{"compound": "Mg2GeSiO6", "space_group": "R3", "system": "neutral Ge vacancy, 40-atom cell, from the pure elements", "method": "GGA-PBEsol", "E_f [eV]": 10.9}
{"compound": "InGaAsSb", "space_group": "#6", "system": "Va_Sb^{×} defect (next to 1 Ga and 3 In), 32-site supercell, all Δμ = 0 relative to the elemental phases", "method": "GGA-PBE", "remark": "doubtful", "E_f [eV]": 1.4}
{"compound": "TiPdGe", "space_group": "#157", "system": "Va_Ti^{×} defect, 27-site supercell, all Δμ = 0 relative to the elemental phases", "method": "r²SCAN", "E_f [eV]": 2.4}
{"compound": "epsilon-InSe", "space_group": "P-6m2", "system": "neutral Se vacancy (site 2 of 2), 32-atom cell, Se-rich", "method": "PET-OMat-S+D3(BJ) (machine-learned potential)", "E_f [eV]": 2.4}
{"compound": "ordered Sn0.125Si0.375Ge0.5", "space_group": "#160", "system": "Va_Ge^{×} defect (site 3 of 4), 32-site supercell, all Δμ = 0 relative to the elemental phases", "method": "PET-OMat-S (machine-learned potential)", "E_f [eV]": 1.3}
{"compound": "NbW3S8", "space_group": "#25", "system": "Va_W^{×} defect (site 2 of 3), 24-site supercell, all Δμ = 0 relative to the elemental phases", "method": "r2SCAN+D3(BJ)", "E_f [eV]": 6.6}
{"compound": "ordered Mg0.5Cd0.5S", "space_group": "#166", "system": "Mg_Cd^{×} defect, 28-site supercell, all Δμ = 0 relative to the elemental phases", "method": "LAK", "remark": "doubtful: it includes the strain energy of another functional's geometry", "E_f [eV]": -1.7}
{"compound": "AuSn2", "space_group": "#61", "system": "Va_Sn^{×} defect (site 1 of 2), Sn-rich environment, 24 atoms per supercell", "method": "LAK", "remark": "doubtful: it includes the strain energy of another functional's geometry", "E_f [eV]": -0.2}
{"compound": "Sc2InN3", "space_group": "#71", "system": "Va_Sc^{×} defect, 30-site supercell, all Δμ = 0 relative to the elemental phases", "method": "rSCAN", "remark": "doubtful: it includes the strain energy of another functional's geometry", "E_f [eV]": 9.8}
{"compound": "ordered Hf0.75Ti0.25O2", "space_group": "#121", "system": "Va_O^{×} defect (4-fold site), 24-site supercell, all Δμ = 0 relative to the elemental phases", "method": "r²SCAN", "remark": "doubtful: it includes the strain energy of another functional's geometry", "E_f [eV]": 6.2}
{"compound": "MgZn2As2P4", "space_group": "#111", "system": "Va_Mg^{×} defect, 36-site supercell, all Δμ = 0 relative to the elemental phases", "method": "r²SCAN", "E_f [eV]": 1.7}
{"compound": "AgAl", "space_group": "Pm", "system": "neutral Al-on-Ag antisite (site 3 of 4), 32-atom cell, Ag-rich", "method": "r²SCAN", "E_f [eV]": 0.2}
{"compound": "Sc2InGaO6", "space_group": "#146", "system": "Va_Sc^{×} defect (site 2 of 2), 40-site supercell, all Δμ = 0 relative to the elemental phases", "method": "GGA-PBE", "remark": "doubtful: it includes the strain energy of another functional's geometry", "E_f [eV]": 13.3}
{"compound": "Cd3Hg3Se2STe3", "space_group": "Cm", "system": "neutral Te-on-Hg antisite (site 2 of 2), 36-atom cell, from the pure elements", "method": "PBE+D4", "remark": "doubtful: it includes the strain energy of another functional's geometry", "E_f [eV]": 1.8}
{"compound": "ordered CsI0.75Br0.25", "space_group": "#229", "system": "O_i^{×} defect, 32-site supercell, all Δμ = 0 relative to the elemental phases", "method": "MACE-MPA-0+D3(BJ) (machine-learned potential)", "E_f [eV]": 0.1}
{"compound": "ZnSiO3", "space_group": "#12", "system": "Va_Si^{×} defect, 30-site supercell, all Δμ = 0 relative to the elemental phases", "method": "SevenNet-0 (machine-learned potential)", "E_f [eV]": 11.7}
{"compound": "AgCuO", "space_group": "#67", "system": "Va_Ag^{×} defect, 24-site supercell, all Δμ = 0 relative to the elemental phases", "method": "GGA-PBE", "E_f [eV]": 0.4}
{"compound": "AuCuSn2", "space_group": "#187", "system": "Va_Sn^{×} defect (next to 6 Au), 32-site supercell, all Δμ = 0 relative to the elemental phases", "method": "GGA-PBE", "remark": "doubtful: it includes the strain energy of another functional's geometry", "E_f [eV]": 1.2}
{"compound": "TaSiC2", "space_group": "P3m1", "system": "neutral Si vacancy (site 2 of 2), under +1.5% of biaxial strain in the (0001) plane (on the ordered crystal's own axes), 32-atom cell, from the pure elements", "method": "PW91", "remark": "doubtful: it includes the strain energy of another functional's geometry", "E_f [eV]": 5.1}
{"compound": "In3AsSb2", "space_group": "P3m1", "system": "neutral Sb-on-In antisite (next to 4 Sb), 24-atom cell, from the pure elements", "method": "GGA-PBE", "E_f [eV]": 1.3}
{"compound": "CoPdTe4", "space_group": "#10", "system": "B_i^{×} defect, 24-atom supercell at -1.6% equibiaxial strain in (001) ({10-10} in the parent's Miller-Bravais indices), pure elements as reservoirs", "method": "LDA", "E_f [eV]": 2.2}
{"compound": "MoS2", "system": "Va_S^{×} defect in a sheet, Mo-rich environment, 36 atoms per supercell", "method": "MACE-MPA-0 (machine-learned potential)", "E_f [eV]": 1.2}
{"compound": "c-BP", "system": "Va_B^{×} defect, B-rich environment, 32 atoms per supercell", "method": "LAK", "remark": "doubtful: it includes the strain energy of another functional's geometry", "E_f [eV]": 4.9}
{"compound": "Si4Ge3C", "space_group": "#215", "system": "Va_Ge^{×} defect, 32-site supercell, all Δμ = 0 relative to the elemental phases", "method": "RPBE", "remark": "doubtful: it includes the strain energy of another functional's geometry", "E_f [eV]": 1.4}